Simulation summary

| Compound | Symmetry | Case | Method | Result |
|---|---|---|---|---|
| SrEuH₂Br₂ | P4mm | Eu-151 Mossbauer data | r2SCAN | Eu IS vs. EuF₃ -13.3 mm/s; e²qQ for Eu 6.89 mm/s; electric field gradient (EFG) Vzz at europium nuclei 5.48 ×10²¹ V/m²; asymmetry parameter η of the Eu EFG tensor 0.00 |
| CsEu(SeO4)2 | R-3 | 151Eu Mössbauer spectrum | r2SCAN | Eu IS vs. EuF₃ 1.3 mm/s |